Simulation summary

gas-phase dissociative electron attachment e⁻ + TiCl3(SMe) → TiCl3 + SMe⁻; CCSD(T)//ωB97X-D3(BJ) (remark: not checked against measurements; some of this molecule's thresholds have a large triples correction); minimum energy thermochemically required for the reaction at 0 K: 1.07 eV
I⁺ + Sn + 2e⁻ channel in the electron ionization of gas-phase SnI; r²SCAN-D4//ωB97X-D3(BJ) (remark: not checked against measurements; an atom's spin-orbit lowering may be too small); minimum energy thermochemically required for the reaction at 0 K: 13.24 eV
e + IrOBr₄ → O + IrBr₄+ + 2e (dissociative ionization, gas phase); r²SCAN-D4//ωB97X-D3(BJ) (remark: not checked against measurements); minimum energy thermochemically required for the reaction at 0 K: 11.94 eV
gas-phase dissociative ionization e⁻ + HfCp(OMe) → Hf(OMe)⁺ + Cp + 2 e⁻; PBE0-D3(BJ)//ωB97X-D3(BJ) (remark: not checked against measurements); minimum energy thermochemically required for the reaction at 0 K: 10.43 eV
the gas-phase dissociative electron attachment e⁻ + SbO → Sb⁻ + O; B2GP-PLYP-D3(BJ)//ωB97X-D3(BJ) (remark: not checked against measurements); minimum energy thermochemically required for the reaction at 0 K: 3.29 eV
the gas-phase dissociative ionization e⁻ + GeH3(SMe) → GeH2(SMe) + H⁺ + 2 e⁻; PBE0-D3(BJ)//ωB97X-D3(BJ) (remark: not checked against measurements); minimum energy thermochemically required for the reaction at 0 K: 16.91 eV
the gas-phase ion-pair formation e⁻ + InMe(nBu) → InMe⁻ + nBu⁺ (rearranged) + e⁻; B2GP-PLYP-D3(BJ)//ωB97X-D3(BJ) (remark: not checked against measurements); minimum energy thermochemically required for the reaction at 0 K: 7.81 eV
gas-phase dissociative electron attachment e⁻ + Cu(acac)(CO) → Cu(acac)⁻ + CO, acac: acetylacetonato; B2GP-PLYP-D3(BJ)//ωB97X-D3(BJ) (remark: not checked against measurements); minimum energy thermochemically required for the reaction at 0 K: 1.46 eV
gas-phase dissociative ionization e⁻ + SiF3(OiPr) → SiF3 + OiPr⁺ (rearranged) + 2 e⁻; ωB97M-V//ωB97X-D3(BJ) (remark: not checked against measurements); minimum energy thermochemically required for the reaction at 0 K: 11.06 eV
the gas-phase dissociative ionization e⁻ + InMe2(PH3) → InMe(PH3)⁺ + CH3 + 2 e⁻; B2GP-PLYP-D3(BJ)//ωB97X-D3(BJ) (remark: not checked against measurements); minimum energy thermochemically required for the reaction at 0 K: 7.86 eV
gas-phase ion-pair formation e⁻ + CuCl(NMe3) → Cu(NMe3)⁺ + Cl⁻ + e⁻; PBE0-D3(BJ)//ωB97X-D3(BJ) (remark: not checked against measurements); minimum energy thermochemically required for the reaction at 0 K: 7.00 eV
gas-phase dissociative electron attachment e⁻ + Hf(tBu)(OMe)3 → Hf(OMe)3 + tBu⁻; ωB97M-V//ωB97X-D3(BJ) (remark: not checked against measurements); minimum energy thermochemically required for the reaction at 0 K: 3.08 eV
the gas-phase dissociative ionization e⁻ + Mo(CO)5(CNMe) → Mo(CO)4(CNMe)⁺ + CO + 2 e⁻, CNMe: methyl isocyanide; PBE0-D3(BJ)//ωB97X-D3(BJ) (remark: not checked against measurements); minimum energy thermochemically required for the reaction at 0 K: 9.18 eV
electron-induced heterolytic cleavage SI₂ → SI⁺ + I⁻ in the gas phase; CCSD(T)//ωB97X-D3(BJ) (remark: not checked against measurements); minimum energy thermochemically required for the reaction at 0 K: 7.59 eV
e + CHClBr → Br + CHCl+ + 2e (dissociative ionization, gas phase); r²SCAN-D4//ωB97X-D3(BJ) (remark: not checked against measurements); minimum energy thermochemically required for the reaction at 0 K: 12.23 eV
gas-phase dissociative ionization e⁻ + In(NHMe)3 → In(NHMe)2⁺ + NHMe + 2 e⁻; ωB97M-V//ωB97X-D3(BJ) (remark: not checked against measurements); minimum energy thermochemically required for the reaction at 0 K: 9.12 eV
e + SbOCl → Cl + SbO+ + 2e (dissociative ionization, gas phase); r²SCAN-D4//ωB97X-D3(BJ) (remark: not checked against measurements); minimum energy thermochemically required for the reaction at 0 K: 11.70 eV
Br atom elimination from SBr₂ upon gas-phase electron capture to leave the SBr⁻ anion; PBE0-D3(BJ)//ωB97X-D3(BJ) (remark: not checked against measurements); minimum energy thermochemically required for the reaction at 0 K: -0.30 eV
gas-phase dissociative ionization e⁻ + AgMe → Ag⁺ + CH3 + 2 e⁻; PBE0-D3(BJ)//ωB97X-D3(BJ) (remark: not checked against measurements); minimum energy thermochemically required for the reaction at 0 K: 9.36 eV
the gas-phase dissociative ionization e⁻ + AsO2F → AsO2⁺ + F + 2 e⁻; CCSD(T)//ωB97X-D3(BJ) (remark: not checked against measurements); minimum energy thermochemically required for the reaction at 0 K: 14.62 eV
e + BCl₂(OSiH₃) → Cl + BCl(OSiH₃)+ + 2e (dissociative ionization, gas phase); CCSD(T)//ωB97X-D3(BJ) (remark: not checked against measurements); minimum energy thermochemically required for the reaction at 0 K: 11.50 eV
gas-phase dissociative ionization e⁻ + TiF4(py) → TiF3(py) + F⁺ + 2 e⁻, py: pyridine; B2GP-PLYP-D3(BJ)//ωB97X-D3(BJ) (remark: not checked against measurements); minimum energy thermochemically required for the reaction at 0 K: 22.72 eV
gas-phase dissociative electron attachment e⁻ + PtMe3 → PtMe2 + CH3⁻; r²SCAN-D4//ωB97X-D3(BJ) (remark: not checked against measurements); minimum energy thermochemically required for the reaction at 0 K: 1.42 eV
gas-phase dissociative ionization e⁻ + LaMe2(OH) → LaMe(OH)⁺ + CH3 + 2 e⁻; PBE0-D3(BJ)//ωB97X-D3(BJ) (remark: not checked against measurements); minimum energy thermochemically required for the reaction at 0 K: 7.64 eV
gas-phase dissociative ionization e⁻ + InMe2(OH) → InMe(OH)⁺ + CH3 + 2 e⁻; PBE0-D3(BJ)//ωB97X-D3(BJ) (remark: not checked against measurements); minimum energy thermochemically required for the reaction at 0 K: 9.19 eV
the gas-phase dissociative electron attachment e⁻ + MoO2Cl(NEtMe) → MoOCl(NEtMe) + O⁻; r²SCAN-D4//ωB97X-D3(BJ) (remark: not checked against measurements; a ground state's spin is unsure); minimum energy thermochemically required for the reaction at 0 K: 5.31 eV
gas-phase dissociative ionization e⁻ + Hdmae → (CH3)2NCH2CH2⁺ (rearranged) + OH + 2 e⁻, parent molecule: 2-dimethylaminoethanol; ωB97M-V//ωB97X-D3(BJ); minimum energy thermochemically required for the reaction at 0 K: 8.73 eV
gas-phase dissociative ionization e⁻ + dmp → (CH3)2NCH2CH2 + CH2⁺ + 2 e⁻, parent molecule: 3-dimethylaminopropyl radical; r²SCAN-D4//ωB97X-D3(BJ) (remark: not checked against measurements); minimum energy thermochemically required for the reaction at 0 K: 14.55 eV
the gas-phase dissociative electron attachment e⁻ + TeO(OH) → TeO⁻ + OH; B2GP-PLYP-D3(BJ)//ωB97X-D3(BJ) (remark: not checked against measurements); minimum energy thermochemically required for the reaction at 0 K: 1.12 eV
reaction InH(OH)(g) + e⁻ → InH⁻(g) + OH(g); r²SCAN-D4//ωB97X-D3(BJ) (remark: not checked against measurements); minimum energy thermochemically required for the reaction at 0 K: 2.11 eV
H atom elimination from GeH₃I upon gas-phase electron capture to leave the GeH₂I⁻ anion; PBE0-D3(BJ)//ωB97X-D3(BJ) (remark: not checked against measurements); minimum energy thermochemically required for the reaction at 0 K: 0.85 eV
reaction NbF₅(AsH₃)(g) + e⁻ → NbF₅(g) + AsH₃⁺(g) + 2e⁻; ωB97M-V//ωB97X-D3(BJ) (remark: not checked against measurements); minimum energy thermochemically required for the reaction at 0 K: 10.08 eV